Simulation summary

LDA predicts that O_F in Na2TiF6 (P-31m) (1 in 18) (remark: doubtful) has a theoretical largest eigenvalue gap in the neighborhood of the Fermi level of 3.075 eV.
r2SCAN predicts that In2Ga3P4As (Imm2) has a length of lattice vector a of 4.006 angstrom, a unit cell dimension b of 4.006 angstrom and a unit-cell edge length c of 28.51 angstrom.
PBEsol predicts that a (010) slab of La3RuTe (C2/m) (4.3 Å film) has a WF of 2.53 eV.
DD-PBE0 predicts that Ti_Sc in RbScO2 (I-42d) (1 in 8) has a theoretical largest eigenvalue gap in the neighborhood of the Fermi level of 3.400 eV, a theoretical E_gap (HOMO-LUMO) of 3.036 eV, a total spin magnetic moment of the cell of 1 μ_B and a maximum atom-resolved spin moment of 0.622 μ_B.
Measurements on undoped Zn2SiO4 (willemite, R-3) find a band gap of 5.4 eV. HSE06 predicts that Mg substituting for Zn (site 3 of 3) in Zn2SiO4-V (Imma) (1 in 8) has a theoretical largest eigenvalue gap in the neighborhood of the Fermi level of 4.483 eV and a theoretical E_gap (HOMO-LUMO) of 4.483 eV.
PBEsol predicts that pseudolyonsite (Cu3V2O8) (remark: not the ground state; doubtful: the moment doesn't fit the electron count, so bands are partly filled on this k-mesh) has a density of states within about 0.4 eV of the Fermi energy of 0.276 states/eV per atom, a degree of spin polarisation around EF of -24.52 % and a maximum atom-resolved spin moment of 0.551 μ_B.
r2SCAN predicts that Ti8Ta4CoNi3 (I4/mmm) has a ΔEf of -0.16 eV per atom.
HSE06 predicts that a (100) slab of GdCu2Ge2 (I4/mmm) (4.0 Å film) (remark: doubtful) has a density of states within about 0.2 eV of the Fermi energy of 0.244 states/eV per atom.
HSE06 gives a (001) film of Pt2Cu (about 11 Å thick, with Ni for the outermost Pt) a theoretical electronic band gap of 0.00 eV.
DD-r²SCANH predicts that F_O (site 4 of 4) in KSO4 (P-1) (1 in 16) (remark: doubtful) has a theoretical largest eigenvalue gap in the neighborhood of the Fermi level of 5.563 eV.
r2SCAN predicts that Al_Be (site 1 of 2) in BeP2 (C2/c) (1 in 8) (remark: doubtful) has a substitution energy of 0.85 eV.
GAM predicts that As_Rh in CrRh3 (Pm-3m) (1 in 24) (remark: doubtful: a reported test of magnetic order or of stability may not show what is said of it) has a total spin magnetic moment of the cell of 11.94 μ_B.
PBEsol gives ScSeS (P-1) a directionally averaged hole effective mass (harmonic mean) of 0.230 m0, a Hill shear modulus of 33.97 GPa, a Young's modulus E in the Hill approximation of 85.71 GPa, a Poisson's ratio from the Hill-averaged bulk and shear moduli of 0.261 and a longitudinal wave velocity of the polycrystalline aggregate of 4.987 km/s.
r2SCAN predicts that the (100) surface of MgC2 (P42/mnm) (11.8 Å film) has an E_surf of 1.16 J/m^2.
rev-vdW-DF2 gives a (010) slab of CaPtAl (Pbcm) (15.1 Å film) a density of states within about 0.2 eV of the Fermi energy of 0.366 states/eV per atom.
MACE-MPA-0 (machine-learned potential) gives Mn6CoNiP8 (Cm) a ΔEf of -0.65 eV per atom.
r²SCAN+rVV10 gives the (010) surface of V5Mn6Ge (Cmmm) (18.1 Å film) (remark: doubtful: it includes the strain energy of another functional's geometry) an E_surf of 2.60 J/m^2.
r²SCAN+SOC gives WP4 (C2/c) a volume of 16.3 Å³ per atom.
MACE-MPA-0 (machine-learned potential) gives As_P⁰ (site 4 of 5) in In3Al3P5As (Pmm2) (24-atom cell, from the pure elements) a formation enthalpy of 0.16 eV.
HSE06 predicts that Cu_Ni in ScPd2Ni (P4/mmm) (12.5% Cu) (remark: doubtful) has a total spin magnetic moment of the cell of 2.015 μ_B.
HSE12 predicts that a (001) film of CaPd2Sn (about 11 Å thick (on the ordered crystal's own axes)) has a theoretical electronic band gap of 0.00 eV.
r²SCAN+rVV10 gives a neutral F interstitial in Sn2PtSe6 (P-31m) (27-atom cell, from the pure elements) a formation enthalpy of -0.93 eV.
SevenNet-0 (machine-learned potential) gives As_N (5-fold site) in Rb2N3I (P4/mbm) (1 in 12) a substitution energy of 1.91 eV.
r2SCAN gives Sc5Ir4Pd (P4/mmm) a ΔEf of -1.12 eV per atom.